When the reaction O-AlH2(NMe3)* + O3 → O-AlH(NMe3)(OOOH)* (oxidant's insertion; following O-H* + AlH3(NMe3) → O-AlH2(NMe3)* + H2; the grafted Al is bonded to one O of the surface) on α-cristobalite SiO2(101) with 4.9 single silanols per nm² (1.63 nm² cell) is calculated with RPBE//r²SCAN+rVV10 (remark: not checked against measurements), the adsorption energy before reaction (negative if bound) is 0.01 eV, the reaction energy (from the separated reactants to the product) is -3.09 eV and the reaction energy (from the separated reactants to the product, at the best site found) is -3.49 eV.
We ran r²SCAN+rVV10 on a 6-atom Au cluster on hydroxylated monoclinic HfO₂(1̄11), with 2.3 terminal OH and 2.3 bridging OH per nm² (lowest form found, unreacted with the surface) (remark: this method missed its lab check; rests on an intact structure that is metastable against reacting with the surface; the flat form isn't level) and found that its binding energy per atom against isolated adatoms (positive if bound) is 1.42 eV, its energy to detach one atom as an isolated adatom is 2.01 eV, its energy per atom relative to the bulk metal is 1.11 eV, its binding energy per atom against free atoms (positive if bound) is 2.70 eV, its energy to split into adsorbed clusters of 4 and 2 atoms is 0.35 eV and its energy to split into adsorbed clusters of 3 and 3 atoms is 2.15 eV.